DFT results

According to MS2, Sr4MoWO8 in Cmmm has a magnetization M of 0.14 μ_B/atom.
According to LDA, Mn4Co3Ni in P4/mmm, No. 123 has a magnetization M of 2.13 μ_B/atom.
At the BEEF-vdW level, the (11-20) surface of VFeSb in P63/mmc (8.7 Å film) (remark: doubtful) shows a magnetization M of 0.08 μ_B/atom.
According to MS1, a sheet of InSnCrF6 in P3 (1 layer) has a magnetization M of 0.33 μ_B/atom.
According to WC, ZrFeNi2Pd2 in Imm2 has a magnetization M of 0.59 μ_B/atom.
At the GGA-PBEsol level, the (010) surface of FeZn2 in Cmcm, No. 63 (thickness t = 13.9 Å) shows a magnetization M of 0.67 μ_B/atom.
According to r²SCAN, the (110) surface of Cd2Mn3O8 in C2/m, No. 12 (thickness t = 15.1 Å) (remark: not the ground state) has a magnetization M of 0.69 μ_B/atom.
At the GGA-PBEsol level, Fe2Co3Ni2 in C2/m, No. 12 shows a magnetization M of 1.58 μ_B/atom.
At the GAM level, ScFeO3 in Pnma, No. 62 shows a magnetization M of 0.99 μ_B/atom.
According to HSEsol, FeRh4 in I4/mmm, No. 139 (remark: not the ground state) has a magnetization M of 0.87 μ_B/atom.
According to PBEsol+U, the (100) surface of Ga2MnWO8 in Cmmm, No. 65 (thickness t = 9.5 Å) has a magnetization M of 0.25 μ_B/atom.
At the WC level, the (010) surface of BaMo2F8 in Immm, No. 71 (thickness t = 12.5 Å) (remark: not the ground state) shows a magnetization M of 0.55 μ_B/atom.
At the r2SCAN+D3(BJ)-ATM level, VRu4Ge3 in I4/mmm, No. 139 shows a magnetization M of 0.12 μ_B/atom.
At the PBEsol+U level, NiWO4 in P21/c, No. 14 shows a magnetization M of 0.33 μ_B/atom.
At the r²SCAN level, the (100) surface of CrPd8 in I4/mmm (8.2 Å film) (remark: not the ground state) shows a magnetization M of 0.25 μ_B/atom.
At the PBEsol+U level, U2O2Te in I4/mmm, No. 139 shows a magnetization M of 1.20 μ_B/atom.
According to r2SCAN+rVV10, MnPd2O6 in P-31m has a magnetization M of 0.33 μ_B/atom.
At the HSE level, the (100) surface of Fe7Co in I4/mmm, No. 139 (thickness t = 5.9 Å) shows a magnetization M of 2.83 μ_B/atom.
According to r²SCAN, Ti4MnBi2 in I4/mcm, No. 140 has a magnetization M of 0.05 μ_B/atom.
At the HISS level, the (110) surface of NaFeGe2O6 in C2/c, No. 15 (thickness t = 13.1 Å) (remark: not the ground state) shows a magnetization M of 0.50 μ_B/atom.
According to GGA-PBEsol, Ti2PtAl3 in P63/mmc, No. 194 has a magnetization M of 0.04 μ_B/atom.
At the HSE level, Fe2P2O7 in C2/m, No. 12 shows a magnetization M of 0.73 μ_B/atom.
According to r²SCAN, W2Mo2Co in Cm, No. 8 has a magnetization M of 0.44 μ_B/atom.
According to vdW-DF-C09, Ir2RhCo3 in P3m1, No. 156 has a magnetization M of 0.83 μ_B/atom.